{"formula": "cubic Co3Ni", "sg": "Pm-3m", "case": "at p = 8 GPa", "xc": "RPA@PBEsol", "remark": "doubtful: it includes the strain energy of another functional's geometry", "enthalpy relative to the P-6m2 phase [meV per atom]": -0.300}
{"formula": "orthorhombic tungsten diselenide (WSe2)", "sg": "Pmn21", "case": "at p = 8 GPa", "xc": "PET-OMAD-S (machine-learned potential)", "remark": "doubtful: it includes the strain energy of another functional's geometry", "enthalpy relative to the P-6m2 phase [meV per atom]": 45.14}